Computed values

Crystal	Space group	Method	Result
BaSr₃Sc₂Ga₂O₁₀	P1, #1	Slack's formula on r2SCAN's elastic constants	lattice thermal conductivity estimated with the Slack equation at 300 K 6.3 W/(m K)
Ba₂TiTa₂WO₁₂	P3, #143	r2SCANh	ion-clamped dielectric constant 3.71; minimum optical phonon frequency at q = 0 32 cm-1; highest Γ-point phonon frequency including LO–TO splitting 847 cm-1